Computed values

amorphous InGaZnO4 (cooled at 3 K/ps), O atom (bonded to 1 Ga and 3 Zn at 1.91 to 2.03 Å), defect-free, quenched sample 8 by DFT-r2SCAN (remark: such values missed their lab check; a learned potential made the glass) => ¹⁷O NMR quadrupolar coupling parameter C_Q 2.08 MHz, electric field gradient asymmetry parameter 0.60
α-quartz SiO2 in P3221, Ga on Si's site, charge +1, spin 1, about C1 symmetry, nucleus: Si with 4 O at 1.58 to 1.69 Å, 1.69 Å from the atom with the most spin, the lower in isotropic coupling's size of 2 such by DFT-HSE06 (remark: HSE06, which gave the structure, may spread the hole too far) => N↑ − N↓ in the atom's Voronoi cell -0.016 electrons, atomic s spin population ρs (PAW sphere) -0.004 electrons, l = 1 component of the spin population in the atom's PAW sphere -0.010 electrons, d contribution to the site's PAW-sphere spin magnetisation -0.006 electrons